Calculated properties

Crystal & Case & Method & Intrinsic atomic orbital partial charge on titanium [e] & Intrinsic atomic orbital charge on the ammonia ligand [e] & Average intrinsic atomic orbital (IAO) charge per OH ligand [e] & OH2 ligand group charge from intrinsic atomic orbital analysis [e] & net atomic charge of the most positive H from IAO population analysis [e] \\
\hline
aqueous [Ti(NH3)(OH)4(H2O)] & distorted octahedral, singlet & ωB97M-V/SMD//B3LYP-D4 with no outer waters & 1.46 & 0.19 & -0.43 & 0.09 & 0.419 \\